## α-quartz SiO2, boron-germanium pair (B_Si–Ge_Si), charge 0, spin 1/2, about C1 symmetry, nucleus: Si with 4 O at 1.61 to 1.62 Å, 3.92 Å from the atom with the most spin
PBEsol on HSE06 geometries results
net spin on the atom (in its Voronoi cell): 0.000 electrons

## amorphous Si3N4 surface with 4.3 NH2 nm⁻² and 4.3 NH nm⁻², tetrakis(ethylmethylamido)hafnium adsorbed on a full inhibitor layer of acetic acid (bound by AcOH + NH2* → C2H3O2* + NH3; 4.3 per nm²), less one molecule per cell,, 1.16 nm² cell
transition-state theory on r²SCAN+rVV10 results
remark: not checked against measurements; crowded by its periodic images; one patch of a glass that a learned potential made; the slab has a lower form; with estimated vibrations
Arrhenius activation energy of molecular desorption (250 °C): 1.15 eV
log10 of the prefactor of molecular desorption in s⁻¹ (250 °C): 22.3
log10 of the rate constant of molecular desorption in s⁻¹ (150 °C): 8.5
log10 of the rate constant of molecular desorption in s⁻¹ (250 °C): 11.2
log10 of the rate constant of molecular desorption in s⁻¹ (350 °C): 12.9

## phosphorus-doped germanium (Fd-3m) with a substitutional dopant concentration of 3.4×10²⁰ cm⁻³ (0.781 at.%), periodic array of neutral dopants, at the undoped r2SCAN lattice, no spin-orbit coupling, conduction band edge taken at L
HSE06 on r²SCAN geometries results
remark: this method missed its lab check
rise of the absorption edge (undoped host with as many electrons in rigid bands): 0.358 eV
optical effective mass (undoped host with as many electrons in rigid bands): 0.146 m_e
unscreened plasma energy (undoped host with as many electrons in rigid bands): 1.80 eV

## amorphous mixed oxide of indium, gallium and zinc in the atomic proportions 10:1:1, O atom (bonded to 4 In at 2.11 to 2.32 Å), defect-free, quenched sample 1
HSE06 on r²SCAN geometries results
remark: such values missed their lab check; a learned potential made the glass
quadrupole coupling C_Q of ¹⁷O: 1.99 MHz